r²SCAN+U+rVV10 gives Tl2Fe2Cl7 [Imma] a largest atomic moment of 4.02 μB, a magnetisation of 0.04 T and a lead of parallel spins over the best other order of -63 meV per magnetic atom. r²SCAN gives CrAgAl2 [P4/mmm] a largest atomic moment of 2.78 μB, a magnetisation of 0.23 T, a size of the spin polarisation at Fermi level of 15 % and a lead of parallel spins over the best other order of -32 meV per magnetic atom. r²SCAN gives WFe5P3 [Amm2] a largest atomic moment of 2.90 μB, a magnetisation of 1.31 T, a size of the spin polarisation at Fermi level of 46 % and a lead of parallel spins over the best other order of 25 meV per magnetic atom. r²SCAN+rVV10 gives Mn2InGaAl2Te6Se2 [Pm] a largest atomic moment of 4.28 μB, a magnetisation of 0.00 T and a lead of parallel spins over the best other order of -62 meV per magnetic atom. r²SCAN predicts that NbCo7P24 [R-3] has a largest atomic moment of 0.96 μB, a magnetisation of 0.00 T, a size of the spin polarisation at Fermi level of 0.00 % and a lead of parallel spins over the best other order of -16 meV per magnetic atom. r²SCAN predicts that LiGdHfO4 [C2/m] (remark: the magnetic order is undecided) has a largest atomic moment of 6.85 μB, a magnetisation of 0.00 T and a lead of parallel spins over the best other order of 0.0 meV per magnetic atom. r²SCAN+U gives Y4FeTaO10 [Pm] a largest atomic moment of 3.84 μB, a magnetisation of 0.00 T and a lead of parallel spins over the best other order of -120 meV per magnetic atom. r²SCAN gives EuNb2V2 [P2_1/c] a largest atomic moment of 7.28 μB, a magnetisation of 0.00 T, a size of the spin polarisation at Fermi level of 0.00 % and a lead of parallel spins over the best other order of -34 meV per magnetic atom. r²SCAN+U predicts that LiAl2Mo3O8 [R-3m] has a largest atomic moment of 1.67 μB and a magnetisation of 0.00 T. HSE gives Mn2TiWO6 [P1] a largest atomic moment of 4.14 μB, a magnetisation of 0.00 T and a lead of parallel spins over the best other order of -44 meV per magnetic atom. r²SCAN gives Ba2HfIrO6 [P-3m1] (remark: the magnetic order is undecided) a largest atomic moment of 0.58 μB, a magnetisation of 0.04 T, a size of the spin polarisation at Fermi level of 66 % and a lead of parallel spins over the best other order of 1 meV per magnetic atom. r²SCAN predicts that BaLaCoGa6 [F-43m] has a largest atomic moment of 1.50 μB, a magnetisation of 0.08 T, a size of the spin polarisation at Fermi level of 32 % and a lead of parallel spins over the best other order of 15 meV per magnetic atom.